Simulation summary

r2SCAN meta-GGA predicts that an O atom (bonded to 2 Ga and 1 Zn; 2.95 Å from the defect) at an O vacancy holding one H (charge +1; as H on metal; the missing O was bonded to 2 In, 1 Ga and 1 Zn; nearest metals In at 2.0 Å, Zn at 2.2 Å, In at 2.8 Å, Ga at 3.3 Å and Ga at 3.5 Å) in a-InGaZnO4 obtained at a quenching rate of 270 K ps⁻¹ (remark: such values missed their lab check; a learned potential made the glass; includes a lasting rearrangement of the glass) has an electric quadrupole coupling constant C_Q of the O-17 nucleus of 5.22 MHz and a quadrupole asymmetry parameter η of 0.59.